First-principles data

zinc-blende SiC, Bi_Si center, q = +1, without phonon-carrier scattering by PBEsol (partly with r2SCAN force constants) + T-matrix and Boltzmann transport (remark: the same calculation in r2SCAN missed its lab check on dopants that give free carriers; the defect's scattering is probably a little low; from a small supercell, whose images affect the defect strongly) → lattice thermal conductivity at 300 K for a defect concentration of 1 × 10¹⁷ cm⁻³ 477 W/m·K, lattice component of the thermal conductivity at 300 K with 1 × 10¹⁸ defects per cm³ 445 W/m·K, lattice thermal conductivity at 300 K for a defect concentration of 1 × 10¹⁹ cm⁻³ 343 W/m·K, lattice contribution to the thermal conductivity at 300 K with 1 × 10²⁰ defects per cm³ 160 W/m·K